Simulation summary

Compound & Symmetry & System & Method & Remark & Result & measured \\
\hline
L12 TiPd$_{3}$ & Pm$\bar{3}$m & -3% (111) biaxial strain & optPBE-vdW & - & density of states within about 0.2 eV of the Fermi level 0.623 states/eV per atom; mean Fermi velocity 2.081 10⁵ m/s; energy relative to the unstrained cell 34.38 meV/atom; mean in-plane stress, positive in tension -12.86 GPa & - \\
Ir$_{7}$Ni & Fm$\bar{3}$m & ε_[110] = +3%, uniaxial & r2SCAN meta-GGA & - & density of states within about 0.2 eV of the Fermi level 0.837 states/eV per atom; spin polarisation near the Fermi level -10.00 %; largest spin moment on one atom 1.101 μB & - \\
Ta$_{2}$WMo$_{6}$ & C2/m & ε_[001] = -2%, uniaxial & HSE06 hybrid DFT & - & density of states within about 0.2 eV of the Fermi level 0.382 states/eV per atom; energy relative to the unstrained cell 6.498 meV/atom; uniaxial stress, positive in tension -6.643 GPa & - \\
HgAg5Zn2 & I4/mmm & - & LDA (VWN) & doubtful: the k-mesh, or the interpolation on it, may be too coarse & density of states within about 0.2 eV of the Fermi level 0.292 states/eV per atom & - \\
Hf4C2AsS & P-6m2 & +0.5% uniaxial strain along [0001] & SCAN+rVV10 & - & density of states within about 0.2 eV of the Fermi level 0.318 states/eV per atom & - \\
PtGe3Ni2Si3 & Amm2 & at 12 GPa & DFT (PBEsol) & doubtful & density of states within about 0.2 eV of the Fermi level 0.364 states/eV per atom & - \\
CoSi$_{2}$ (cobalt disilicide) & C2/m & with the lattice vectors of CoGe$_{2}$ & r2SCAN meta-GGA & - & density of states within about 0.2 eV of the Fermi level 0.454 states/eV per atom; shear modulus (Hill average) 49.31 GPa; Young's modulus (Hill average) 123.1 GPa; Poisson's ratio (Hill average) 0.248; longitudinal speed of sound in a polycrystal 5.741 km/s; transverse speed of sound in a polycrystal 3.323 km/s & unstrained CoSi2 (Fm-3m): Young's modulus 160 GPa \\
TaW$_{7}$ & P4/mmm & - & TPSS & - & density of states within about 0.2 eV of the Fermi level 0.351 states/eV per atom & - \\
Fe2WCSn & P4/mmm & -1% biaxial strain in the (001) plane & HSE06 hybrid DFT & - & density of states within about 0.2 eV of the Fermi level 0.319 states/eV per atom; spin polarisation near the Fermi level -76.97 %; largest spin moment on one atom 2.392 μB & - \\
Ti$_{5}$Pb & Cmmm & - & HSE06 hybrid DFT & - & density of states within about 0.2 eV of the Fermi level 0.658 states/eV per atom; shear modulus (Hill average) 59.66 GPa; Young's modulus (Hill average) 152.9 GPa; Poisson's ratio (Hill average) 0.281; longitudinal speed of sound in a polycrystal 5.358 km/s; transverse speed of sound in a polycrystal 2.957 km/s & - \\
Y$_{2}$CuAl & P4/mmm & - & MS1 & - & density of states within about 0.2 eV of the Fermi level 0.666 states/eV per atom; mean Fermi velocity 3.642 10⁵ m/s & - \\
Mg$_{2}$Sc$_{2}$Ti & I4/mmm & sheared by +0.75% between the [001] and [110] axes & r2SCAN meta-GGA & - & density of states within about 0.2 eV of the Fermi level 0.711 states/eV per atom; energy relative to the unstrained cell 0.256 meV/atom; shear stress 0.493 GPa & - \\